DFT results

With r2SCAN+rVV10, we obtain for H on Sb's site in GaAlSb2 (P-4m2) (an ordered alloy) a shortest H–Al bond length, q = 0 of 1.67 Å, a displacement of H from the lattice site in charge state 0 of 1.32 Å, a shortest H–Al bond length, q = -2 of 1.67 Å and a displacement of H from the lattice site in charge state -2 of 1.20 Å.